Simulation summary

BaCuP in P63/mmc, hexagonal
functional: r2SCAN
ε″ (interband, 3 eV): 8.3
ε″ (interband, 5 eV): 6.7